Calculated properties

C17H15CdNO6 (C2/c)
functional: r2SCAN+rVV10
nitrogen 2p occupation number per atom: 3.7
DOS-weighted average of E − E_VBM over occupied N 2p states: -4.24 eV
hydrogen 1s occupation number per atom: 0.7
DOS-weighted average of E − E_VBM over occupied H 1s states: -5.36 eV
cadmium 4d occupation number per atom: 10
DOS-weighted average of E − E_VBM over occupied Cd 4d states: -6.06 eV